First-principles data

## ordered InP$_{0.5}$Sb$_{0.5}$ (P3m1), substitutional Te on the P site (TeP), 1 in 9
rev-vdW-DF2 results
electronic density of states near the Fermi level (within about 0.4 eV): 0.163 states/eV per atom

## RhMg$_{2}$Sr (R3m), substitutional Ca on the Mg site (CaMg) (site 1 of 2), 1 in 16
HSE06 hybrid DFT results
electronic density of states near the Fermi level (within about 0.4 eV): 0.398 states/eV per atom